When v_Cu (q = 0) in Ag₂CuAl₂ in R3m (35-atom supercell, referenced to the pure elements) is calculated with r2SCAN+SOC (remark: doubtful: it includes the strain energy of another functional's geometry), the defect formation enthalpy ΔH_f is 0.76 eV.